Calculated properties

Cs2AgBiCl6 double perovskite [Fm-3m] was studied in r²SCAN shifted to the HSE06 gap+SOC, where its long-wavelength limit of the optical refractive index n_∞ equals 2.04, its ε_∞ equals 4.15, its real part of the complex refractive index at 589 nm equals 2.20, its direct-transition absorption onset at α = 1 × 10⁴ cm⁻¹ equals 2.83 eV, its calculated optical absorption onset relative to E_g equals 0.51 eV and its direct-transition absorption onset at α = 10 × 10⁴ cm⁻¹ equals 2.93 eV.
ordered inverse spinel Mg2MnO4 was studied in r²SCAN+U shifted to the HSE06 gap, where its long-wavelength limit of the optical refractive index n_∞ equals 2.03, its ε_∞ equals 4.12, its real part of the complex refractive index at 589 nm equals 2.10, its birefringence in the long-wavelength limit equals 0.019, its birefringence at 589 nm equals 0.023 and its Abbe number V_d equals 20.
Within r²SCAN+rVV10 shifted to the HSE06 gap, C14H23NOSi [P-1, #2] is found to have a long-wavelength limit of the optical refractive index n_∞ of 1.61, an ε_∞ of 2.58, a real part of the complex refractive index at 589 nm of 1.62, a birefringence in the long-wavelength limit of 0.062, a birefringence at 589 nm of 0.066 and an Abbe number V_d of 64.
Within r²SCAN+U shifted to the HSE06 gap, Cs3LiFeO4 [Cc] is found to have a long-wavelength limit of the optical refractive index n_∞ of 1.86, an ε_∞ of 3.46, a real part of the complex refractive index at 589 nm of 1.95, a birefringence in the long-wavelength limit of 0.107, a birefringence at 589 nm of 0.162 and a direct-transition absorption onset at α = 1 × 10⁴ cm⁻¹ of 2.69 eV.
Pr2Br5 [P21/m, #11] was studied in r²SCAN+rVV10 shifted to the HSE06 gap, where its long-wavelength limit of the optical refractive index n_∞ equals 2.33, its ε_∞ equals 5.43, its real part of the complex refractive index at 589 nm equals 2.41, its birefringence in the long-wavelength limit equals 0.318, its birefringence at 589 nm equals 0.951 and its direct-transition absorption onset at α = 1 × 10⁴ cm⁻¹ equals 1.13 eV.
Within r²SCAN+rVV10 shifted to the HSE06 gap, CH3KN2O [Pbca, #61] is found to have a long-wavelength limit of the optical refractive index n_∞ of 1.62, an ε_∞ of 2.61, a real part of the complex refractive index at 589 nm of 1.63, a birefringence in the long-wavelength limit of 0.074, a birefringence at 589 nm of 0.080 and an Abbe number V_d of 49.
Within r²SCAN shifted to the HSE06 gap, FrAm(SeO4)2 [P-1, #2] is found to have a long-wavelength limit of the optical refractive index n_∞ of 1.61, an ε_∞ of 2.60, a real part of the complex refractive index at 589 nm of 1.63, a birefringence in the long-wavelength limit of 0.022, a birefringence at 589 nm of 0.021 and an Abbe number V_d of 52.
Within r²SCAN+U shifted to the HSE06 gap, AcFePoO6 [P-31c, #163] is found to have a long-wavelength limit of the optical refractive index n_∞ of 2.05, an ε_∞ of 4.20, a real part of the complex refractive index at 589 nm of 2.13, a birefringence in the long-wavelength limit of 0.082, a birefringence at 589 nm of 0.105 and a direct-transition absorption onset at α = 1 × 10⁴ cm⁻¹ of 2.90 eV.
Within r²SCAN+rVV10 shifted to the HSE06 gap, C8H5ClN2O2 [P21/c, #14] is found to have a long-wavelength limit of the optical refractive index n_∞ of 1.89, an ε_∞ of 3.58, a real part of the complex refractive index at 589 nm of 1.99, a birefringence in the long-wavelength limit of 0.509, a birefringence at 589 nm of 0.612 and an Abbe number V_d of 10.
Rb2MoOF5 [I4mm, #107] was studied in r²SCAN+U shifted to the HSE06 gap, where its long-wavelength limit of the optical refractive index n_∞ equals 1.57, its ε_∞ equals 2.47, its real part of the complex refractive index at 589 nm equals 1.59, its birefringence in the long-wavelength limit equals 0.156, its birefringence at 589 nm equals 0.173 and its Abbe number V_d equals 42.
Within r²SCAN shifted to the HSE06 gap, Li4GeSe4 [Cmcm] is found to have a long-wavelength limit of the optical refractive index n_∞ of 2.22, an ε_∞ of 4.92, a real part of the complex refractive index at 589 nm of 2.36, a birefringence in the long-wavelength limit of 0.044, a birefringence at 589 nm of 0.044 and a direct-transition absorption onset at α = 1 × 10⁴ cm⁻¹ of 2.76 eV.
ZnMnBr4 [R-3m, #166] was studied in r²SCAN+U+rVV10 shifted to the HSE06 gap, where its long-wavelength limit of the optical refractive index n_∞ equals 1.99, its ε_∞ equals 3.97, its real part of the complex refractive index at 589 nm equals 2.04, its birefringence in the long-wavelength limit equals 0.047, its birefringence at 589 nm equals 0.052 and its Abbe number V_d equals 29.
Within r²SCAN+U shifted to the HSE06 gap, Cs2CoPd3F12 [P-1] is found to have a long-wavelength limit of the optical refractive index n_∞ of 1.89, an ε_∞ of 3.56, a real part of the complex refractive index at 589 nm of 2.31, a birefringence in the long-wavelength limit of 0.201, a birefringence at 589 nm of 0.629 and a direct-transition absorption onset at α = 1 × 10⁴ cm⁻¹ of 2.09 eV.
Within r²SCAN+rVV10 shifted to the HSE06 gap, C16H18 [C2/c, #15] is found to have a long-wavelength limit of the optical refractive index n_∞ of 1.75, an ε_∞ of 3.06, a real part of the complex refractive index at 589 nm of 1.78, a birefringence in the long-wavelength limit of 0.101, a birefringence at 589 nm of 0.114 and an Abbe number V_d of 32.
LiMnTiF6 [P321, #150] was studied in r²SCAN+U shifted to the HSE06 gap, where its long-wavelength limit of the optical refractive index n_∞ equals 1.52, its ε_∞ equals 2.30, its real part of the complex refractive index at 589 nm equals 1.53, its birefringence in the long-wavelength limit equals 0.002, its birefringence at 589 nm equals 0.002 and its Abbe number V_d equals 61.
Within r²SCAN shifted to the HSE06 gap, LaRhF6 [R-3, #148] is found to have a long-wavelength limit of the optical refractive index n_∞ of 1.60, an ε_∞ of 2.55, a real part of the complex refractive index at 589 nm of 1.61, a birefringence in the long-wavelength limit of 0.021, a birefringence at 589 nm of 0.022 and an Abbe number V_d of 54.
KTaSiS5 [P-1, #2] was studied in r²SCAN shifted to the HSE06 gap, where its long-wavelength limit of the optical refractive index n_∞ equals 2.57, its ε_∞ equals 6.59, its real part of the complex refractive index at 589 nm equals 2.50, its birefringence in the long-wavelength limit equals 0.643, its birefringence at 589 nm equals 0.325 and its direct-transition absorption onset at α = 1 × 10⁴ cm⁻¹ equals 1.62 eV.
Within r²SCAN shifted to the HSE06 gap+SOC, Tl4CdU3O12 [Im-3m, #229] is found to have a long-wavelength limit of the optical refractive index n_∞ of 2.32, an ε_∞ of 5.36, a real part of the complex refractive index at 589 nm of 2.42, an Abbe number V_d of 15, a direct-transition absorption onset at α = 1 × 10⁴ cm⁻¹ of 3.09 eV and a calculated optical absorption onset relative to E_g of 0.42 eV.
PbAl2S4 [Cccm, #66] was studied in r²SCAN shifted to the HSE06 gap, where its long-wavelength limit of the optical refractive index n_∞ equals 2.42, its ε_∞ equals 5.87, its real part of the complex refractive index at 589 nm equals 2.56, its birefringence in the long-wavelength limit equals 0.087, its birefringence at 589 nm equals 0.126 and its Abbe number V_d equals 14.
Fr2NbBr5Cl [I4mm, #107] was studied in r²SCAN+rVV10 shifted to the HSE06 gap, where its long-wavelength limit of the optical refractive index n_∞ equals 1.93, its ε_∞ equals 3.74, its real part of the complex refractive index at 589 nm equals 2.00, its birefringence in the long-wavelength limit equals 0.029, its birefringence at 589 nm equals 0.034 and its direct-transition absorption onset at α = 1 × 10⁴ cm⁻¹ equals 1.72 eV.
Within r²SCAN+U shifted to the HSE06 gap, Ca2LaUO6 [Pc, #7] is found to have a long-wavelength limit of the optical refractive index n_∞ of 1.96, an ε_∞ of 3.84, a real part of the complex refractive index at 589 nm of 2.00, a birefringence in the long-wavelength limit of 0.045, a birefringence at 589 nm of 0.047 and an Abbe number V_d of 39.
Within r²SCAN shifted to the HSE06 gap, LiCa3RuO6 [R-3c, #167] is found to have a long-wavelength limit of the optical refractive index n_∞ of 2.17, an ε_∞ of 4.71, a real part of the complex refractive index at 589 nm of 2.32, a birefringence in the long-wavelength limit of 0.019, a birefringence at 589 nm of 0.033 and an Abbe number V_d of 7.3.
Within r²SCAN shifted to the HSE06 gap+SOC, Pb2CdO2IBr [Cm, #8] is found to have a long-wavelength limit of the optical refractive index n_∞ of 2.35, an ε_∞ of 5.50, a real part of the complex refractive index at 589 nm of 2.49, a birefringence in the long-wavelength limit of 0.133, a birefringence at 589 nm of 0.181 and an Abbe number V_d of 12.
Within r²SCAN shifted to the HSE06 gap, CdSiO3 [C2/c, #15] is found to have a long-wavelength limit of the optical refractive index n_∞ of 1.75, an ε_∞ of 3.06, a real part of the complex refractive index at 589 nm of 1.77, a birefringence in the long-wavelength limit of 0.052, a birefringence at 589 nm of 0.056 and an Abbe number V_d of 53. When CdSiO3 (orthorhombic) is measured, the refractive index is 1.739 (at 589 nm, single value listed).